First-principles data

O8 Sn7 (F-43m, cubic) was studied in a learned potential, on slabs that it relaxed and DFT didn't, where its mean surface energy of the equilibrium shape, from slabs that a learned potential relaxed and DFT didn't equals 0.55 J/m², its share of the equilibrium shape on its main form of face, from slabs that a learned potential relaxed and DFT didn't equals 85 %, its flatness of the equilibrium shape, from slabs that a learned potential relaxed and DFT didn't equals 1, its elongation of the equilibrium shape, from slabs that a learned potential relaxed and DFT didn't equals 1 and its sphericity of the equilibrium shape, from slabs that a learned potential relaxed and DFT didn't equals 0.93.